[RPBE + transition-state theory with r2SCAN vibrations] Al3Ta (I4/mmm), 0.2 at.% excess Ta, D022 structure (remark: the same calculation in r2SCAN missed its lab check on diffusion in compounds; a lower path may exist): Ea of Ta net-transport diffusivity (not tracer) at 300 °C, ∥ c = 2.49 eV, log₁₀ of the c-axis Ta diffusivity for net mass transport (not the tracer diffusivity) in cm²/s at 100 °C = -37.5, log₁₀ of the c-axis Ta diffusivity for net mass transport (not the tracer diffusivity) in cm²/s at 300 °C = -25.8, log₁₀ of the c-axis Ta diffusivity for net mass transport (not the tracer diffusivity) in cm²/s at 400 °C = -22.5
[r2SCAN + transition-state theory with r2SCAN vibrations] Ta2Si (I4/mcm), 0.2 at.% excess Ta (remark: this method missed its lab check on diffusion in compounds; a lower path may exist): activation energy for net-transport (non-tracer) diffusion of Ta in the basal plane at 300 °C = 5.72 eV, base-10 logarithm of the in-plane (basal) diffusion coefficient of Ta for net transport rather than tracer motion, in cm²/s, at 100 °C = -77.6, base-10 logarithm of the in-plane (basal) diffusion coefficient of Ta for net transport rather than tracer motion, in cm²/s, at 300 °C = -50.5, base-10 logarithm of the in-plane (basal) diffusion coefficient of Ta for net transport rather than tracer motion, in cm²/s, at 400 °C = -43.1, in-plane (basal) D0 for net mass transport of Ta, non-tracer = 0.6 cm²/s, ΔV* for Ta diffusion ⊥ c (net transport, not tracer) = 1.10 atomic volumes
[RPBE + transition-state theory with r2SCAN vibrations] tantalum disilicide (P6222), 0.2 atomic percent excess silicon (remark: the same calculation in r2SCAN missed its lab check on diffusion in compounds; a lower path may exist): activation energy for net-transport (non-tracer) diffusion of Ta in the basal plane at 300 °C = 4.89 eV, base-10 logarithm of the in-plane (basal) diffusion coefficient of Ta for net transport rather than tracer motion, in cm²/s, at 100 °C = -67.2, base-10 logarithm of the in-plane (basal) diffusion coefficient of Ta for net transport rather than tracer motion, in cm²/s, at 300 °C = -44.6, base-10 logarithm of the in-plane (basal) diffusion coefficient of Ta for net transport rather than tracer motion, in cm²/s, at 400 °C = -38.2